First-principles data

Q: What does r²SCAN give for the Mg-N pair (Mg on Cu's site and interstitial N) in Cu (Fm-3m) (108-site supercell, 4.05 Å apart, sharing 1 host neighbour, N beside 6 Cu)?
A: The shortest N-Cu distance is 1.91 Å.